{"compound": "(001) face-centered cubic rhodium surface", "system": "17.2 Å thick film", "method": "WC", "average DOS within approximately ±0.2 eV of the Fermi level [states/eV per atom]": 1.475}
{"compound": "Mg2SnSiN4", "space_group": "I-4, tetragonal", "method": "PBEsol", "calculated largest energy gap near the Fermi level [eV]": 1.957, "calculated energy gap between occupied and unoccupied states [eV]": 1.957}
{"compound": "AlRhTa2O8", "space_group": "Imm2, orthorhombic", "method": "PBEsol", "remark": "doubtful", "electron band mass [m_0]": 0.64}
{"compound": "CoAgAs4", "space_group": "P21/c, monoclinic", "method": "PBEsol", "calculated VBM–CBM gap [eV]": 0.00}
{"compound": "TiSn3Se8", "space_group": "P2/m, monoclinic", "system": "two-dimensional (2D) nanosheet, 2-layer stack", "method": "LDA", "EA [eV]": 5.95}
{"compound": "LiBeAs", "space_group": "P4/nmm, tetragonal", "system": "V(Li)^{0} defect, 48-atom supercell, referenced to the pure elements", "method": "PET-OMat-S (machine-learned potential)", "formation energy [eV]": 1.21}
{"compound": "Sb2Te3", "space_group": "R-3m", "system": "sheet, 1 layer", "method": "LDA", "E_form [eV per atom]": -0.05}
{"compound": "NaCoF4", "space_group": "Cmmm", "method": "PBEsol", "cell parameter a [angstrom]": 6.890, "unit-cell edge length b [angstrom]": 7.138, "cell length c [angstrom]": 3.123, "density [g/cm3]": 3.414, "⟨dNN⟩ [angstrom]": 1.952, "shortest interatomic distance [angstrom]": 1.816}
{"compound": "(11-20) SnGeSTe surface", "space_group": "R3m, rhombohedral", "system": "8.2 Å thick film", "method": "PBE", "EA [eV]": 3.94}
{"compound": "HfSnS2Se2", "space_group": "Pm, monoclinic", "system": "two-dimensional (2D) nanosheet, 2-layer stack", "method": "PBE+D3(BJ)", "⟨dNN⟩ [angstrom]": 2.589, "thickness excluding van der Waals radii [angstrom]": 9.213, "mean interlayer spacing ⟨d⟩ [angstrom]": 5.993}
{"compound": "B2 ScAg", "space_group": "Pm-3m", "system": "(110) surface, 14.4 Å film", "method": "r²SCAN+rVV10", "electron work function [eV]": 3.80}
{"compound": "(010) orthorhombic tungsten diphosphide surface", "system": "11.1 Å thick film", "method": "SevenNet-l3i5 (machine-learned potential)", "specific surface energy [J/m2]": 0.78}
{"compound": "silver arsenate (Ag3AsO4)", "space_group": "P-43n, cubic", "system": "Sn(As) defect, 1 of 4 replaced", "method": "PET-MAD-S 1.6 (machine-learned potential)", "substitution energy E_sub [eV]": 1.04}
{"compound": "ScInGa2O6", "space_group": "R3, rhombohedral", "system": "Pb(In) defect, 1 of 4 replaced", "method": "PBEsol", "total spin magnetic moment of the cell [Bohr magnetons]": 0.926, "maximum spin magnetic moment on a single atom [Bohr magnetons]": 0.130}
{"compound": "ZrTi2TaSi8", "space_group": "Pmm2, orthorhombic", "method": "PBEsol", "E_form [eV per atom]": -0.61}
{"compound": "(110) W5Re2 surface", "space_group": "C2/m, monoclinic", "system": "8.6 Å thick film", "method": "PBEsol", "electron work function [eV]": 4.76}
{"compound": "Ti6Ir7Al16", "space_group": "Fm-3m, cubic", "system": "Zr(Ti) defect, 1 of 6 replaced", "method": "PBE", "cell parameter a [angstrom]": 12.19, "avg. dopant–NN distance (16 neighbors) [angstrom]": 3.088, "change in cell volume per atom [%]": 0.798}
{"compound": "Cs2ClBr", "space_group": "P4/mmm", "system": "O substituting for Cl, 1 in 8", "method": "PBEsol", "total spin magnetic moment of the cell [Bohr magnetons]": 0.998, "maximum spin magnetic moment on a single atom [Bohr magnetons]": 0.671}
{"compound": "(11-20) InGaAl2N4 surface", "space_group": "P3m1, trigonal", "system": "4.9 Å thick film", "method": "HSE06@PBE", "IP [eV]": 6.13}
{"compound": "Sn2SiGeO8", "space_group": "Immm", "system": "neutral O vacancy (next to 1 Ge, 1 Si and 1 Sn), 24-atom cell", "method": "LDA", "remark": "doubtful", "calculated largest energy gap near the Fermi level [eV]": 1.413}
{"compound": "Al6As2PSb3", "space_group": "P31m, trigonal", "method": "PBEsol", "calculated largest energy gap near the Fermi level [eV]": 0.263, "calculated energy gap between occupied and unoccupied states [eV]": 0.263}
{"compound": "(110) Sc3InAlN5 surface", "space_group": "I4mm, tetragonal", "system": "6.6 Å thick film", "method": "LDA", "⟨dNN⟩ [angstrom]": 2.095, "slab thickness d between the centres of the outermost atoms [angstrom]": 4.622, "shortest interatomic distance [angstrom]": 1.919}
{"compound": "(100) LiBGeO4 surface", "space_group": "I-4, tetragonal", "system": "11.4 Å thick film", "method": "HSE06@PBE", "calculated min. direct gap [eV]": 5.261}
{"compound": "(110) cubic boron arsenide surface", "system": "8.5 Å thick film", "method": "PBEsol", "specific surface energy [J/m2]": 1.70}